At the DFT (r2SCAN) level, hexagonal K5CuSb2 (#194) shows a net spin moment of 0.00 μB/atom.

According to hybrid DFT (HSE06), orthorhombic K2AgAs (#63) has a theoretical minimum direct band gap of 1.97 eV.

According to DFT (r2SCAN), TlLu6Sc5O18 (P21/c) has an average volume per atom of 12.2 Å³/atom.

According to DFT (r2SCAN), Y2MgGa2 (P4/mbm) has a theoretical bandgap energy of 0.00 eV.

At the r²SCAN+U level, monoclinic Co2VO5 (#15) shows a mass per unit volume of 4.35 g/cm^3.

At the DFT (r2SCAN) level, tetragonal Ti2FeIr4Zn (#123) shows a mass per unit volume of 14.47 g/cm^3, a formation energy ΔEcp relative to the most competing phases of 53 meV atom⁻¹, a crystal binding energy relative to isolated atoms of 6.17 eV per atom and an electronic DOS g(EF) of 0.47 per eV per atom.

At the DFT (PBE) level, rhombohedral CaSnO3 (#148) shows a formation energy per atom of -2.24 eV per atom.

According to DFT (r2SCAN), charge-ordered BaYCo2O5 has a maximum magnetic moment on an individual atom of 2.53 μB, a net magnetization of 0.00 T and a lowest energy among non-FM spin configurations, referenced to FM of -187 meV per magnetic atom.

At the DFT (r2SCAN) level, Mn6RhIrN (Pmmm) shows a theoretical bandgap energy of 0.00 eV.

According to r²SCAN+rVV10, Li2ZrCl6 (R-3) has a mass per unit volume of 2.63 g/cm^3, a formation energy ΔEcp relative to the most competing phases of -23 meV atom⁻¹ and a crystal binding energy relative to isolated atoms of 4.07 eV per atom. When Li2ZrCl6 (phase not stated) is measured, the density is 2.5 g/cm³ (298 K).

According to DFT (r2SCAN), trigonal BiMg2GaS5 (#156) has a mass per unit volume of 4.14 g/cm^3, a formation energy ΔEcp relative to the most competing phases of 37 meV atom⁻¹ and a crystal binding energy relative to isolated atoms of 3.65 eV per atom.

According to DFT (PBE), cubic TiNb (#227) has an average volume per atom of 17.7 Å³/atom.